Computed values

At the rev-vdW-DF2 level, the band of the Si-O stretch of OH bonded to Si (mixed with the motion of the slab's own bonds; one mode per cell) at the reacting site before the step O-H* + O-Hf(OMe)3* → (O)2Hf(OMe)2* + MeOH (earlier: Hf(OMe)4 monomer binds at O-H and loses OMe as MeOH) on a-SiO2 with 4.1 surface OH sites per nm² (slab model with a cell area of 1.5 nm²) (remark: not checked against measurements; one small patch, and a learned potential made the glass) shows an infrared intensity (per cell, field normal to the surface) of 20 km/mol. At the PBEsol level, the band of the rock of CH3 bonded to three Mo (the higher in wavenumber of 2 such; one mode per cell) at the reacting site after the step Pt(MeCp)Me3 → Pt(MeCp)Me2* + Me* on uncovered (110) face of molybdenum (slab model with a cell area of 1.1 nm²) (remark: not checked against measurements; other bonds also changed, which the equation doesn't show; the product may have lower forms) shows an infrared intensity (per cell, field normal to the surface) of 0.3 km/mol. According to PBEsol, the band of the rock of CH3 bonded to N (the highest in wavenumber of 3 such; one mode per cell) at the reacting site before the step SiMe3* → SiMe2* + Me* (earlier: SiMe3(NMe2) dissociates at its bond to NMe2) on uncovered (111) face of iridium (slab model with a cell area of 1.0 nm²) (remark: not checked against measurements) has an infrared intensity (per cell, field normal to the surface) of 0.7 km/mol. According to r2SCAN+rVV10, the band of the bend of CH bonded to two C and Cu (the 8th highest in wavenumber of 8 such; one mode per cell) at the reacting site after the step RuCp2 → Ru(C5H5)* + C5H5* on uncovered (111) face of copper (slab model with a cell area of 0.9 nm²) (remark: not checked against measurements; the product may have lower forms) has an infrared intensity (per cell, field normal to the surface) of 0.0 km/mol. At the rev-vdW-DF2 level, the band of the bend of OH bonded to two Al (the highest in wavenumber of 4 such; one mode per cell) at the reacting site after the step O-SiMe3* + AlMe3 → O-AlMe2* + SiMe4 (earlier: SiMe3(NMe2) binds at O-H and loses NMe2 as HNMe2) on hydroxylated (0001) surface of α-Al2O3 at a bridging OH coverage of 15.3 nm⁻² (slab model with a cell area of 1.4 nm²) (remark: not checked against measurements; the product may have lower forms) shows an infrared intensity (per cell, field normal to the surface) of 3.9 km/mol. According to rev-vdW-DF2, the band of the antisymmetric Zn-O stretch of O bonded to Al and two Zn (mixed with the skeletal bend at Al bonded to two Cl and two O; one mode per cell) at the reacting site before the step O-AlCl2* + H2O → O-AlCl(OH)* + HCl (earlier: AlCl3 monomer binds at O-H and loses Cl as HCl) on amorphous InGaZnO4 with 6.9 OH per nm² (1.2 nm² cell) (remark: not checked against measurements; one small patch, and a learned potential made the glass) has an infrared intensity (per cell, field normal to the surface) of 0.2 km/mol. According to r2SCAN+rVV10, the band of the Si-H stretch of SiH3 bonded to Si (the higher in wavenumber of 2 such; one mode per cell) at the reacting site after the step SiH3CH3(g) → SiH3* + CH3* (at two bonded surface atoms (bare Si and bare Si)) on Si(110) with adsorbed H covering the rest of the surface (slab model with a cell area of 1.3 nm²) (remark: not checked against measurements; the product may have lower forms) has an infrared intensity (per cell, field normal to the surface) of 1.2 km/mol. According to rev-vdW-DF2, the band of the bend of CH bonded to Al and two C (mixed with the bend of CH bonded to two C; one mode per cell) at the reacting site after the step RuCp2 → Ru(C5H5)* + C5H5* on bare Al(111) (1.1 nm² cell) (remark: not checked against measurements; the product may have lower forms) has an infrared intensity (per cell, field normal to the surface) of 0.0 km/mol.